Computed values

DyPd2Sn (space group Fm-3m) / r2SCAN / superconducting Tc at mu* = 0.10 in the absence of 4f moments 6.4 K / superconducting Tc at mu* = 0.16 in the absence of 4f moments 5.0 K
CaIn₂P₂ (space group P6₃/mmc), p-type conduction / r²SCAN + spin-orbit coupling (remark: The undoped crystal's own electrons and holes change the coefficient by 10 μV/K or more up to 10¹⁸ per cm³ at 900 K, and the second set's often at heavier doping and lower temperature too. Those values hang on the gap, and on giving electrons and holes the same relaxation time. r2SCAN usually makes a gap too narrow. HSE06 gives these bands a gap of 1.12 eV) / S at carrier concentration 1e+18 cm⁻³ and T = 300 K 358 μV K⁻¹ / S at carrier concentration 1e+19 cm⁻³ and T = 300 K 172 μV K⁻¹ / S at carrier concentration 1e+20 cm⁻³ and T = 300 K 48 μV K⁻¹
MgRuO₄ (space group P2/c) / r2SCAN / averaged Mg self-IFC 140 N/m / averaged Ru self-IFC 634 N/m / averaged O self-IFC 225 N/m
CaAgP (space group P6̄2m) / r²SCAN + spin-orbit coupling (remark: The undoped crystal's own electrons and holes change the coefficient by 10 μV/K or more up to 10¹⁸ per cm³ at 300 K, up to 10¹⁹ at 600 K and up to 10¹⁹ at 900 K, and the second set's often at heavier doping and lower temperature too. Those values hang on the gap, and on giving electrons and holes the same relaxation time. r2SCAN usually makes a gap too narrow. HSE06 gives these bands a gap of 0.18 eV) / intrinsic electrical conductivity in the a direction divided by the relaxation time at 300 K 0.41 ×10¹⁸ per Ω m s / intrinsic electrical conductivity in the a direction divided by the relaxation time at 600 K 1.0 ×10¹⁸ per Ω m s / intrinsic electrical conductivity in the a direction divided by the relaxation time at 900 K 1.8 ×10¹⁸ per Ω m s / σ_c/τ (undoped, 300 K) 2.1 ×10¹⁸ per Ω m s / σ_c/τ (undoped, 600 K) 3.9 ×10¹⁸ per Ω m s / σ_c/τ (undoped, 900 K) 5.5 ×10¹⁸ per Ω m s